First-principles data

Crystal, Symmetry, Method, Remark, Formation energy from the elements [eV atom⁻¹]
Ti3WCN, Imm2, LDA, doubtful: it includes the strain energy of another functional's geometry, -0.94
In5NAs3Sb, R3m, r²SCAN, -, -0.12
TiPtZn, P4mm, HSE06, -, -0.66
CaPdBr5, C2/c, WC, doubtful: it includes the strain energy of another functional's geometry, -1.15